{"formula": "indium gallium antimonide InGaSb2", "sg": "Pmn2_1", "xc": "LDA", "formation energy per atom [eV atom⁻¹]": -0.10}
{"formula": "As3SbSe3Te3", "case": "sheet", "xc": "revPBE", "remark": "doubtful: it includes the strain energy of another functional's geometry", "formation energy per atom [eV atom⁻¹]": -0.03}